- OH-terminated amorphous SiO2 (4.1 OH nm⁻²), reaction O-H* + MoCl5 → O-MoCl4* + HCl at a full inhibitor layer of butyl(dimethylamino)dimethylsilane (bound by SiMe2(nBu)(NMe2) + H* → SiC6H15* + C2H7N; 2.1 per nm²), surface cell area 1.45 nm²: HSE06-D3(BJ)//r2SCAN+rVV10 (remark: not checked against measurements; from a constrained structure, not a true saddle; one patch of a glass that a learned potential made; the slab has a lower form) transition-state energy referenced to the reactants at infinite separation 0.40 eV, reaction barrier from the adsorbed state 1.23 eV, ΔE‡ shift of the TS level by the inhibitor (inhibited − uninhibited, best site on each) 0.91 eV
- NH2/NH-terminated amorphous Si3N4 (4.3 NH2/nm², 4.3 NH/nm²), reaction Mo(CO)6 → MoC6O6(NH2)* (in which the surface's Si-N bond parts, with what it took from the surface in brackets) at a full inhibitor layer of 1,2,4-triazole (bound by triazole + NH2* → C2H2N3* + NH3; 3.4 per nm²), less one molecule per cell,, surface cell area 1.16 nm²: rev-vdW-DF2//r2SCAN+rVV10 (remark: not checked against measurements; its edge-sharing tetrahedra may be unusually reactive; one patch of a glass that a learned potential made; the slab has a lower form) transition-state energy referenced to the reactants at infinite separation 1.46 eV, reaction barrier from the adsorbed state 2.07 eV, ΔE‡ shift of the TS level by the inhibitor (inhibited − uninhibited, best site on each) 0.42 eV, reaction energy before product desorption, relative to the separated reactants -0.16 eV
- bare Cu(111), reaction [C6H5S]* + HfCp(NMe2)3 → NMe2* + [C6H5S]Hf(C5H5)(NMe2)2 (HfCp(NMe2)3 = (cyclopentadienyl)tris(dimethylamido)hafnium) at a full inhibitor layer of benzenethiol (bound by PhSH → C6H5S* + ½ H2; 5.4 per nm²), 1.48 nm² cell: r2SCAN+rVV10 (remark: not checked against measurements; a surface atom is drawn up, over an unknown barrier; an inhibitor lifts off the surface, over an unknown barrier; from a constrained structure, not a true saddle) transition-state energy referenced to the reactants at infinite separation 1.59 eV, reaction barrier from the adsorbed state 2.24 eV
- amorphous SiCN:H with a hydrogen content of 39 at.% (simulation cell Si36N22C28H54), reaction Si-C + H2O → Si-OH + H-C of one molecule with one Si-C bond, for one representative 1.9 Å Si–C bond, attacked Si coordinated by 1 N and 3 C, leaving C by 1 H and 3 Si, at 104°, 110° and 121° to the breaking bond: PBE0-D3(BJ) on r2SCAN+rVV10 geometries (remark: barely checked against measurements; the glass is a bond-switching model; probably about 0.2 eV too low, to judge by coupled cluster on molecules) ETS (vs. free gas + empty glass) 2.22 eV, E_act with respect to the molecule's most favorable state next to the bond 2.16 eV